Calculated properties

We ran r2SCAN+rVV10 on antipolar o-HfO2 (Pbca) with 6.25% Tm cation substitution compensated by 1.56% vacancies on the O sublattice (σ = 0, single SQS configuration, Hf30Tm2O63) and found that its mean Bader charge on Tm atoms is 2.22 e, its mean Bader charge on Hf atoms is 2.73 e and its mean Bader charge on O atoms is -1.37 e.